Simulation summary

Formula, Symmetry, System, Functional, Remark, Result
KCdSb, No. 129, Cd self-interstitial, r²SCAN+rVV10 with HSE06 band edges, further charges may be stable, (0/+) charge transition level above the VBM 0.22 eV; (0/+) charge transition level below the CBM 0.15 eV
sphalerite zinc telluride, -, Fe in an interstitial position, r²SCAN+rVV10 with HSE06 band edges, -, emission linewidth at 300 K for hole capture by the 0 charge state 0.25 eV
Mg3ZnO4, P-43m, Al on Mg's site, DD-RSH-CAM, further charges may be stable, (0/+) charge transition level above the VBM 6.37 eV; (0/+) charge transition level below the CBM 0.12 eV
CaAgScS3, No. 11, antisite Ca on the Ag sublattice, HSE06, -, (0/+) charge transition level above the VBM 1.54 eV; (0/+) charge transition level below the CBM 0.02 eV
shandite Co3InSnS2, -, "(0001) surface, terminated by a half-occupied layer of In over S", r2SCAN, -, surface energy σ 0.92 J m-2
α-boron, No. 166, "Li in an interstitial position, Δμ at the growth limit of lowest defect ΔHf", r²SCAN with HSE06 band edges, further charges may be stable, "defect formation energy ΔHD,q (q = +1, EF = EV) 0.41 eV"
SrGaAlS4, P4/nbm, Mg on Ga's site, r²SCAN with HSE06 band edges, further charges may be stable, number of singly occupied orbitals in the 0 charge state 1; number of singly occupied orbitals in the -1 charge state 0.00
ordered Sr0.25Ca0.75Te, No. 65, "I dopant on a Te site, 4i site at (0, 0.25, 0)", HSE06, -, (0/+) charge transition level above the VBM 2.27 eV; (0/+) charge transition level below the CBM 0.04 eV